Computed values

Compound; Space group; System; Method; Remark; Result
AlMe2Cl adsorbed on fluorinated anatase TiO2(101), with 5.2 terminal F and 5.2 bridging F per nm²; -; non-dissociative adsorption, θ = 0.86 nm⁻²; RPBE-D3//r2SCAN+rVV10; "not checked against measurements; a bond of the surface opens"; adsorption energy relative to ½ [AlMe2Cl]2 0.04 eV
gas-phase reaction AlH2(SiMe3) → AlH + SiHMe3; -; -; r2SCAN-D4//PBE0-D3(BJ); not checked against measurements; ΔH_rxn at 298 K 116.0 kJ/mol
hydrolysis of the Ge–Si bond in the SiGe cluster model Ge(GeH3)(SiH3)(OH)-SiH3 by H2O in aqueous solution; -; +3 explicit H2O, pure H2O, direct, no adduct, not the lowest path found; LC-ωPBE-D3(BJ)/SMD//B3LYP-D4; "this method missed its lab check; rough, as a constrained structure stands in for a saddle; ωB97M-V's barriers for Ge and SiGe are far above those from measured etch rates"; free energy of activation ΔG_act (25 °C, max. rise from reactants or any prior minimum) 181.7 kJ/mol
w-GaN:Y with Y at 8.33% of cation sites; -; (0001) film, +3% biaxial strain, one Ga44Y4N48 SQS; DFT-r2SCAN; not checked against measurements; electromechanical coupling factor kt² 6.5 %
Si2 adspecies on the Si termination of Mo3Si(110); -; -; RPBE//rev-vdW-DF2; the same calculation in rev-vdW-DF2 missed its lab check; formation energy relative to SiH4(g) and H2(g) -0.64 eV
a-HfO2 (6.7 OH/nm²); -; "tetrakis(dimethylamido)hafnium adsorbed on a full inhibitor layer of benzenethiol (bound by PhSH + OH* → C6H5S* + H2O; 4.2 per nm²), less one molecule per cell,, 1.19 nm² periodic slab model"; r2SCAN+rVV10; one patch of a glass that a learned potential made; "nearest-neighbour distance from the molecule's H to inhibitor S 2.82 Å; Δz of the precursor's Hf from the undisturbed layer's top heavy atom, positive above it 1.0 Å; Bader net charge of the adsorbate 0.00 e"
amorphous Ga-Zn oxide (Ga:Zn = 1:5); -; "Zn atom (bonded to 4 O; 3.69 Å from the defect) at an O vacancy holding one H (charge +1; as H on metal; the missing O was bonded to 4 Zn; nearest metals Zn at 1.7 Å, Zn at 2.1 Å, Zn at 2.7 Å, Zn at 2.7 Å and Ga at 3.2 Å)"; DFT-r2SCAN; "not checked against measurements; a learned potential made the glass; without the cell's charged background, about 0.2 eV higher per unit of positive charge; with the core hole its sign may differ"; "initial-state ΔBE(Zn 1s) vs. the Zn mean in the defect-free film 0.23 eV; initial-state Zn 1s core-level binding energy shift relative to the same atom in the defect-free structure 0.10 eV"
4H-silicon carbide; P63mc; antisite carbon on the silicon sublattice complexed with a substitutional fluorine impurity at the carbon site (CSi–FC), energetically preferred configuration in each charge state; DFT-HSE06; not checked against measurements; "lowest principal value of the defect elastic dipole, q = +1, Fermi energy at the valence-band maximum (expansion positive) -14.7 eV; intermediate principal value of the elastic dipole tensor (positive = expansive) for charge state +1, Fermi level at the VBM -3.9 eV; maximum principal elastic dipole, charge +1, EF − E_VBM = 0 (positive for expansion) 6.6 eV"
a-SiO2 (4.1 OH/nm²); -; "reaction Ru(dmbd)(CO)3 → Ru(dmbd)(CO)2* + CO (Ru(dmbd)(CO)3 = tricarbonyl(2,3-dimethylbutadiene)ruthenium) at a full inhibitor layer of butylphosphonic acid (bound by BuPO3H2 + OH* → PC4H10O3* + H2O; 3.4 per nm²), 1.45 nm² periodic slab model"; r2SCAN+rVV10; "not checked against measurements; from a constrained structure, not a true saddle; one patch of a glass that a learned potential made; the slab has a lower form"; "apparent barrier (transition state vs. separated reactants) 4.47 eV; barrier height measured from the adsorbed state 5.20 eV"
single Bi atom adsorbed on a free-standing 1H-MoS2 monolayer containing one substitutional Nb at one Mo site; -; -; HSE06+rVV10 on r2SCAN+rVV10 geometries; "not checked against measurements; assumes that the spin changes freely"; penetration barrier through the sheet from the landing site 8.03 eV
sinoite (disilicon dinitride oxide); -; substitutional fluorine impurity at the nitrogen site (FN), chemical potentials referenced to the elemental phases; DFT-HSE06; not checked against measurements; "defect formation energy at mid-gap 1.79 eV; defect charge state q (EF at midgap) 0.00 e; formation energy at the VBM for charge state +2 -3.50 eV; formation energy at the VBM for charge state 0 1.79 eV; formation energy at the VBM for charge state -1 6.39 eV; formation energy at the VBM for charge state -2 11.00 eV"
Si dangling bond (three Si back-bonds) near the interface of SiO2 on Si0.75Ge0.25(001) coherently strained to Si; -; 0.8 Å into the Si0.75Ge0.25 from interface 2, total charge 0, reaction: Si• + H2O → Si-OH + H; HISS + transition-state theory with a kT/h prefactor; "one path at one site in one model; the bonds that change differ from those named; the released atom ends up bonded, not free; the reactants have a lower arrangement; not checked against measurements"; "lg(kf/s⁻¹), ZPE-corrected, at 125 °C 2.2; lg(kf/s⁻¹), ZPE-corrected, at 400 °C 6.8"